LiMgRhCl6 in R3 by r²SCAN → theoretical VBM–CBM gap 2.3 eV
Li2ZnBO2(BO3) in Cmc21, gap: HSE06, wavelength: 589, thickness: 500 by r²SCAN → theoretical Kane energy at the minimum direct band gap 0.00 eV
RbPd2O4 in P2/m by r²SCAN → cell volume per atom 16 Å^3/atom
Fe2SbSe4Cl in C2/c by r2SCAN+rVV10 → theoretical VBM–CBM gap 0.8 eV
matlockite-type strontium chloride fluoride by r²SCAN → theoretical VBM–CBM gap 6.5 eV
NbMoF6 in Fm-3m by r2SCAN+U → magnetization M 0.1 μ_B/atom
KInSe2 in I-42d by r2SCANh → magnetization M 0.0 μ_B/atom
ScCo2Al in Fm-3m by GGA-PBE → mass density 5.93 g/cm^3, E_coh per atom 4.90 eV per atom, density of states at the Fermi level 0.13 per eV per atom
MgZn2-type BaMg2 by GGA-PBE → heat of formation -0.1 eV per atom; vs expt.: formation enthalpy = -6.4 kJ/mol, or -0.022 eV/atom (MgZn2 type (C14), 298 K)
NiTi4BN4 in P4/nmm by r²SCAN → shear modulus 160 GPa, Young's modulus 403 GPa
LiBeMoO3 in Pc by r2SCAN+U → mass density 4.98 g/cm^3
yttrium oxide carbodiimide in P63/mmc by GGA-PBE → magnetization M 0.0 μ_B/atom